First-principles data

* NbSeTe (space group P3m1): DFT-LDA (remark: doubtful: it includes the strain energy of another functional's geometry) E_rel (reference: P-6m2 ordering, 35% unlike pairs) -1.093 meV/atom
* CrTaS4 (space group P-6m2): DFT (PBE) (remark: doubtful: it includes the strain energy of another functional's geometry) E_form -0.80 eV per atom